Computed values

Q: What does PET-OMat-S (machine-learned potential) give for $\mathrm{Ag_{In}}$ (site 1 of 2) in intermetallic PtPd$_{12}$In$_3$ [P4/mmm] (1 in 6)?
A: The substitutional energy is 1.72 eV.

Task: estimate the HSE result for $\mathrm{Sn_{Al}}$ (site 3 of 3) in In$_2$Al$_5$Sb$_7$ (indium aluminum antimonide) [I$\bar{4}$m2] (1 in 10) (remark: doubtful: it includes the strain energy of another functional's geometry).
Answer: substitutional energy 1.34 eV

Q: What does r2SCAN+SOC give for Be substituting for Bi (3-fold site) in pilsenite (Bi4Te3) [R-3m] (1 in 16) (remark: doubtful: it includes the strain energy of another functional's geometry)?
A: The substitutional energy is 1.89 eV.

Q: What does r²SCAN give for $\mathrm{As_{P}}$ (site 5 of 7) in Ga$_2$Al$_5$P$_7$ (gallium aluminum phosphide) [R3m] (1 in 21)?
A: The substitutional energy is 0.27 eV.

Q: What does PET-OMAD-S (machine-learned potential) give for $\mathrm{Ag_{Ca}}$ in CaTiSb$_2$ (calcium titanium antimonide) [R3m] (1 in 7)?
A: The substitutional energy is 2.39 eV.

Task: estimate the WC result for Fe substituting for B in BN [F-43m] (1 in 27) (remark: doubtful: it includes the strain energy of another functional's geometry).
Answer: substitutional energy 7.83 eV

Task: estimate the GGA-PBEsol result for $\mathrm{S_{Se}}$ (5-fold site) in SrLuCuSe$_3$ (strontium lutetium copper selenide) [Cmcm] (1 in 18).
Answer: substitutional energy -0.33 eV

Task: estimate the r²SCAN result for $\mathrm{Sn_{Al}}$ in inverse perovskite AlCe$_3$C (1 in 8) (remark: doubtful).
Answer: substitutional energy -1.47 eV

Q: What does r²SCAN give for Al substituting for Ni in NbNi2Si2 [I4/mmm] (1 in 10)?
A: The substitutional energy is 0.98 eV.

Q: What does MACE-MPA-0 (machine-learned potential) give for $\mathrm{Hf_{Zr}}$ (site 2 of 3) in Zr$_5$N$_2$ (zirconium nitride) [P$\bar{1}$] (1 in 20)?
A: The substitutional energy is -0.05 eV.

Q: What does GGA-PBEsol give for $\mathrm{Au_{Zn}}$ (11-fold site) in intermetallic LaPt$_4$Zn$_6$ [P$\bar{6}$m2] (1 in 18)?
A: The substitutional energy is 0.65 eV.

Task: estimate the GGA-PBEsol result for Mn substituting for Fe in Zr3Fe [Cmcm] (1 in 6).
Answer: substitutional energy 0.42 eV

Task: estimate the GGA-PBEsol result for $\mathrm{Zn_{Pt}}$ in intermetallic Ir$_2$Pt [Cmcm] (1 in 12).
Answer: substitutional energy -0.45 eV

Q: What does PET-OMAD-S (machine-learned potential) give for $\mathrm{B_{C}}$ in Si$_3$CGe$_2$ [C222$_1$] (1 in 4)?
A: The substitutional energy is -0.33 eV.

Q: What does GGA-PBEsol give for Sb substituting for P in Sc2PAs [R-3m] (1 in 13)?
A: The substitutional energy is 1.54 eV.

Task: estimate the SevenNet-l3i5 (machine-learned potential) result for Sb substituting for P (next to 2 Co, 1 Fe and 1 P) in FeCoP4 [P2/m] (1 in 16).
Answer: substitutional energy 1.04 eV

Task: estimate the mBEEF result for P substituting for O (4-fold site) in PtAgBi2O6 [R3] (1 in 18) (remark: doubtful: it includes the strain energy of another functional's geometry).
Answer: substitutional energy 2.34 eV

Task: estimate the GGA-PBEsol result for Cl substituting for Te (site 1 of 3) in MgCd5Te6 [P-4m2] (1 in 12).
Answer: substitutional energy 0.37 eV

Q: What does HSE give for $\mathrm{Se_{Te}}$ in Sc$_2$Pd$_9$Te (scandium palladium telluride) [P4/mmm] (1 in 4) (remark: doubtful: it includes the strain energy of another functional's geometry)?
A: The substitutional energy is 0.72 eV.

Q: What does HSE give for $\mathrm{Zn_{Sn}}$ in L12 SnNi$_3$ (1 in 8)?
A: The substitutional energy is 1.01 eV.

Task: estimate the HSE result for $\mathrm{Co_{Ni}}$ (site 3 of 3) in intermetallic LaY$_2$Ni$_9$ [C2/m] (1 in 27) (remark: doubtful: the cells may be in different spin or electronic states, so their differences needn't come from the stated change).
Answer: substitutional energy -3.23 eV

Task: estimate the HSE result for $\mathrm{F_{P}}$ in chalcopyrite zinc tin diphosphide (1 in 16) (remark: doubtful: it includes the strain energy of another functional's geometry).
Answer: substitutional energy -1.78 eV

Q: What does r²SCAN give for $\mathrm{Zr_{Ti}}$ (site 2 of 2) in Ti$_3$NTe [Cmcm] (1 in 18)?
A: The substitutional energy is 0.03 eV.

Task: estimate the WC result for As substituting for Bi in Mg2InBi [P4/mmm] (1 in 8) (remark: doubtful: it includes the strain energy of another functional's geometry).
Answer: substitutional energy -0.16 eV